Calculated properties

CdSe(100) (F-43m) covered by TaC(100) (Fm-3m) / r2SCAN+rVV10 with HSE06 band edges (remark: this method failed a lab check: a barrier's change between two metals on one substrate) / Schottky barrier Φ_n -0.30 eV / Schottky barrier Φ_p 1.69 eV
4H-SiC/a-Sn0.8Hf0.2O2 interface / r2SCAN with hybrid band edges (remark: a learned potential made the glass; this method failed a lab check: barrier for electrons) / conduction-band offset ΔE_c (Sn0.8Hf0.2O2 relative to 4H-SiC) -1.842 eV
YRh5 in contact with ZnO(10-10) / r2SCAN with HSE06 band edges (remark: this method failed its lab check) / Schottky barrier Φ_n -0.15 eV / Schottky barrier Φ_p 2.65 eV
ZrGa2 in contact with Ge(100) / r2SCAN with HSE06 band edges (remark: this method failed its lab check) / Schottky barrier Φ_n 0.47 eV / Schottky barrier Φ_p 0.18 eV
HfZrO4(101) (P-1) [baddeleyite (-101)] covered by Ni3C(01-12) (R-3c) / r2SCAN+rVV10 with HSE06 band edges (remark: this method failed a lab check: a barrier's change between two metals on one substrate) / Schottky barrier Φ_n 1.69 eV / Schottky barrier Φ_p 3.68 eV
RbNdS2(0001) (R-3m) covered by Ni(111) (Fm-3m) / r2SCAN+rVV10 with HSE06 band edges (remark: this method failed a lab check: a barrier's change between two metals on one substrate; 4f levels left out) / Schottky barrier Φ_n 2.80 eV / Schottky barrier Φ_p 0.28 eV
YPd3 in contact with β-Ga2O3(001) / r2SCAN with HSE06 band edges (remark: this method failed its lab check) / Schottky barrier Φ_n 0.15 eV / Schottky barrier Φ_p 4.04 eV
Cu3VS4(110) (P-43m) covered by IrO2(100) (P4_2/mnm) / r2SCAN+rVV10 with HSE06 band edges (remark: this method failed a lab check: a barrier's change between two metals on one substrate) / Schottky barrier Φ_n 1.21 eV / Schottky barrier Φ_p 0.80 eV
Fm-3m NbN(100) on P63/mmc MoS2(0001) / r2SCAN+rVV10 with HSE06 band edges (remark: this method failed a lab check: a barrier's change between two metals on one substrate) / Schottky barrier Φ_n 0.34 eV / Schottky barrier Φ_p 1.10 eV
ErSi in contact with Cd2SeTe(001) / r2SCAN with HSE06 band edges (remark: this method failed a lab check: a barrier's change between two contacts on one III–V crystal; this method failed a lab check: a barrier's change between two nitrides or other such compounds on Si or Ge; 4f levels left out) / Schottky barrier Φ_n -0.12 eV / Schottky barrier Φ_p 1.21 eV
CaSnO3(001) (Pnma) covered by HfN(100) (Fm-3m) / r2SCAN+rVV10 with HSE06 band edges (remark: this method failed a lab check: a barrier's change between two metals on one substrate) / Schottky barrier Φ_n 0.04 eV / Schottky barrier Φ_p 4.16 eV
HfNi2Ga in contact with 4H-SiC(0001) / r2SCAN with HSE06 band edges (remark: this method failed its lab check) / Schottky barrier Φ_n 1.08 eV / Schottky barrier Φ_p 2.06 eV
GaTe(20-1) (C2/m) covered by Pd(111) (Fm-3m) / r2SCAN+rVV10 with HSE06 band edges (remark: this method failed a lab check: a barrier's change between two metals on one substrate) / Schottky barrier Φ_n 0.95 eV / Schottky barrier Φ_p 0.70 eV
monolayer WS2 on Nb(100) / r2SCAN+rVV10 with HSE06 band edges (remark: the sheet didn't stay whole; this method failed a lab check: a barrier's change between two contacts, against spectra) / Schottky barrier Φ_n 0.715 eV / Schottky barrier Φ_p 1.351 eV
GaN(110) (F-43m) covered by LiPb(11-20) (R-3m) / r2SCAN+rVV10 with HSE06 band edges (remark: this method failed a lab check: a barrier's change between two metals on one substrate) / Schottky barrier Φ_n 1.01 eV / Schottky barrier Φ_p 1.99 eV
IrO2 on 3C-SiC(110) / r2SCAN with HSE06 band edges (remark: this method failed its lab check) / Schottky barrier Φ_n 1.46 eV / Schottky barrier Φ_p 0.76 eV [experiment: IrO2 on SiC (4H): Schottky barrier for electrons = 1.64 eV (298 K, as-deposited contact, zero-bias apparent barrier, I-V)]
Mg(0001) on Sb2O3(100) (valentinite type) / r2SCAN+rVV10 with HSE06 band edges / Schottky barrier Φ_n 0.58 eV
GdTaO4(001) (P2/c) covered by Y2BiO2(101) (I4/mmm) / r2SCAN+rVV10 with HSE06 band edges (remark: this method failed a lab check: a barrier's change between two metals on one substrate; 4f levels left out) / Schottky barrier Φ_n 0.43 eV / Schottky barrier Φ_p 5.17 eV
Co(0001) on ScPO4(100) (zircon structure) / r2SCAN+rVV10 with HSE06 band edges / Schottky barrier Φ_n 2.18 eV
InSe(0001) (P-6m2) covered by Au(100) (Fm-3m) / r2SCAN+rVV10 with HSE06 band edges (remark: this method failed a lab check: a barrier's change between two metals on one substrate) / Schottky barrier Φ_n -0.02 eV / Schottky barrier Φ_p 1.12 eV
amorphous Ca0.8Ta0.2O1.11N0.12 on GaN / r2SCAN with hybrid band edges (remark: a learned potential made the glass; this method failed a lab check: barrier for electrons) / conduction-band offset ΔE_c (Ca0.8Ta0.2O1.11N0.12 relative to GaN) 1.045 eV
Sn in place of Si at the interface of MoSi2(001) on Si(110), 1.59×10¹⁴ per cm² / HSE06 (remark: an idealized interface; the same calculation in r2SCAN failed its lab check) / n-type SBH 0.62 eV / SBH for holes 0.53 eV
TiRh3 in contact with AlGaSb2(001) / r2SCAN with HSE06 band edges (remark: this method failed its lab check) / Schottky barrier Φ_n 0.46 eV / Schottky barrier Φ_p 0.38 eV
V3Ir on 3C-SiC(001) / r2SCAN with HSE06 band edges (remark: this method failed its lab check) / Schottky barrier Φ_n 0.35 eV / Schottky barrier Φ_p 1.87 eV
Sb in contact with β-Ga2O3(001) / r2SCAN with HSE06 band edges (remark: this method failed its lab check) / Schottky barrier Φ_n 0.79 eV / Schottky barrier Φ_p 3.40 eV
TiSi in contact with BAs(001) / r2SCAN with HSE06 band edges (remark: this method failed a lab check: a barrier's change between two contacts on one III–V crystal; this method failed a lab check: a barrier's change between two nitrides or other such compounds on Si or Ge) / Schottky barrier Φ_n 0.94 eV / Schottky barrier Φ_p 0.82 eV
V on 4H-SiC(0001) / r2SCAN with HSE06 band edges (remark: this method failed its lab check) / Schottky barrier Φ_n 0.98 eV / Schottky barrier Φ_p 2.16 eV
HfGe in contact with Ge(100) / r2SCAN with HSE06 band edges / Schottky barrier Φ_n 0.32 eV / Schottky barrier Φ_p 0.33 eV
Ag in contact with BeTe(110) / r2SCAN with HSE06 band edges (remark: this method failed a lab check: a barrier's change between two contacts on one III–V crystal; this method failed a lab check: a barrier's change between two nitrides or other such compounds on Si or Ge) / Schottky barrier Φ_n 1.88 eV / Schottky barrier Φ_p 0.53 eV
ZrPd3 in contact with O-terminated diamond(100) / r2SCAN with HSE06 band edges (remark: this method failed its lab check) / Schottky barrier Φ_n 3.27 eV / Schottky barrier Φ_p 2.03 eV
monolayer WSSe (S side down) on Ir(111) / r2SCAN+rVV10 with HSE06 band edges (remark: this method failed a lab check: a barrier's change between two contacts, against spectra) / Schottky barrier Φ_n 0.787 eV / Schottky barrier Φ_p 1.143 eV
ZnTe(110) (F-43m) covered by NdTe(100) (Fm-3m) / r2SCAN+rVV10 with HSE06 band edges (remark: this method failed a lab check: a barrier's change between two metals on one substrate; 4f levels left out) / Schottky barrier Φ_n 0.66 eV / Schottky barrier Φ_p 1.38 eV